Computed values

CsRb3Np2Te6 (space group C2/m) by r2SCAN+rVV10 -> volume 42 Å³ per atom
Y<sub>8</sub>GaP<sub>3</sub>Te<sub>4</sub> (space group R-3m) by r2SCAN+rVV10 -> volume 26 Å³ per atom
C<sub>9</sub>H<sub>6</sub>Cl<sub>4</sub>N<sub>4</sub>O<sub>2</sub> (space group P-1) by r2SCAN+rVV10 -> volume 12 Å³ per atom
NiRhPt (space group Cm) by DFT (r2SCAN) -> volume 13 Å³ per atom
Ba<sub>4</sub>RhGa<sub>3</sub> (space group Pmm2) by DFT (r2SCAN) -> volume 34 Å³ per atom
Rb<sub>3</sub>SbSe<sub>4</sub> (space group Pnma) by r2SCAN+rVV10 -> volume 36 Å³ per atom
SrPbHf2O6 (space group Imm2) by DFT (r2SCAN) -> volume 14 Å³ per atom
TiCoGe (space group P-62m) by DFT (r2SCAN) -> volume 13 Å³ per atom
Na<sub>2</sub>Y<sub>2</sub>HfS<sub>6</sub> (space group C2/m) by DFT (r2SCAN) -> volume 24 Å³ per atom
SrPtGa<sub>2</sub>Ge (space group Imm2) by DFT (r2SCAN) -> volume 20 Å³ per atom
RbKThCl<sub>6</sub> (space group P-31c) by r2SCAN+rVV10 -> volume 36 Å³ per atom
Eu<sub>3</sub>InO<sub>6</sub> (space group Cmc2<sub>1</sub>) by DFT (r2SCAN) -> volume 15 Å³ per atom
Er<sub>5</sub>Si<sub>3</sub>C (space group P6<sub>3</sub>/mcm) by DFT (r2SCAN) -> volume 21 Å³ per atom
LaCuAuSn<sub>2</sub> (space group P4/nmm) by DFT (r2SCAN) -> volume 23 Å³ per atom
Hf2TiPd9 (space group P4/mmm) by DFT (r2SCAN) -> volume 15 Å³ per atom
CsAgSb<sub>2</sub>Cl<sub>8</sub> (space group P-1) by r2SCAN+rVV10 -> volume 29 Å³ per atom